First-principles data

| compound | symmetry | case | theory | remark | ⁶⁹Ga quadrupolar coupling constant C<sub>Q</sub> [MHz] | Voronoi atomic spin population ρ [electrons] |
|---|---|---|---|---|---|---|
| wurtzite gallium nitride | P6<sub>3</sub>mc | P<sub>N</sub>–F<sub>i</sub>, charge 0, spin 1/2, about Cs symmetry, nucleus: Ga with 3 N at 1.92 to 1.95 Å, 1 F at 2.11 Å and 1 P at 2.35 Å, 2.35 Å from the atom with the most spin | r2SCAN on HSE06 geometries | this charge is never the stable one | 36.0 | 0.045 |